formula & case & functional & remark & result \\
\hline
bare TiN(100) & reaction C8H17S* + H2 → OctSH + H* at a full inhibitor layer of 1-octanethiol (bound by OctSH → C8H17S* + ½ H2; 5.6 per nm²), 1.78 nm² cell & optB88-vdW//r2SCAN+rVV10 & r2SCAN+rVV10 missed its lab check on layers' densities and losses; a higher saddle may lie on the way & apparent activation energy relative to the separated reactants 1.12 eV; maximum activation energy from any minimum along the reaction path 0.61 eV \\
Ru(0001)-(2×2)-O (0.25 ML, hcp sites) & reaction [C4H9S]* + HfCl4 → Cl* + [C4H9S]HfCl3* at a full inhibitor layer of butanethiol (bound by BuSH → C4H9S* + ½ H2; 5.7 per nm²), less one molecule per cell,, 1.76 nm² cell & rev-vdW-DF2//r2SCAN+rVV10 & not checked against measurements; the reference layer relaxed to a lower form; the top may be a constrained point on the way into the layer & apparent activation energy relative to the separated reactants 1.74 eV \\
amorphous Si$_3$N$_4$ surface with 4.3 NH$_2$ nm⁻² and 4.3 NH nm⁻² & reaction N-H* + Hf(NMe2)4 → N-Hf(NMe2)3* + HNMe2 (Hf(NMe2)4 = tetrakis(dimethylamido)hafnium) at a full inhibitor layer of benzoic acid (bound by PhCOOH + NH2* → C7H5O2* + NH3; 4.3 per nm²), less one molecule per cell,, 1.16 nm² cell & optB88-vdW//r2SCAN+rVV10 & not checked against measurements; a higher saddle may lie on the way; its edge-sharing tetrahedra may be unusually reactive; one patch of a glass that a learned potential made; the slab has a lower form & apparent activation energy relative to the separated reactants 2.92 eV; surface reaction barrier starting from the adsorbed state 3.93 eV; E$_{TS}$(inhibited) − E$_{TS}$(uninhibited), each at its best site 3.86 eV \\
Rh(111) (clean surface) & reaction [C4H9S]* + Ru(EtCp)2 → EtCp* + [C4H9S]Ru(EtCp) (Ru(EtCp)2 = bis(ethylcyclopentadienyl)ruthenium) at a full inhibitor layer of butanethiol (bound by BuSH → C4H9S* + ½ H2; 7.0 per nm²), less one molecule per cell,, 0.99 nm² cell & r2SCAN+rVV10 & not checked against measurements; an inhibitor lifts off the surface, over an unknown barrier; from a constrained structure, not a true saddle; r2SCAN+rVV10's magnetism here may be an artefact; the reference layer relaxed to a lower form & apparent activation energy relative to the separated reactants 6.37 eV; surface reaction barrier starting from the adsorbed state 7.09 eV \\